Q: What does optB88-vdW//r2SCAN+rVV10 give for the reaction Hf(NMe2)4 → Hf(NMe2)3* + NMe2* (Hf(NMe2)4 = tetrakis(dimethylamido)hafnium) at a full inhibitor layer of p-toluidine (bound by toluidine → C7H8N* + ½ H2; 2.0 per nm²) on W (110), bare (slab cell with a surface area of 1.48 nm²) (remark: not checked against measurements; other bonds change too; the inhibitors move aside, over an unknown barrier)?
A: The reaction energy to the adsorbed products, relative to the separated reactants is -0.59 eV.

Q: What does r2SCAN+rVV10 give for a free-standing cubic (P4̄3m) ZrO₂(111) slab with 5 cation layers (H₂O uptake: 4 per 45 Å² per face) (remark: not checked against measurements; the film left that phase as it relaxed, and what it became depends on the search)?
A: The slab energy in excess of the bulk crystal and free H₂O at 0 K, divided by the total area of both surfaces is -0.351 J m⁻² and the excess energy over the bulk monoclinic (P21/c) polymorph and free H₂O molecules at 0 K is -10.4 meV per cation.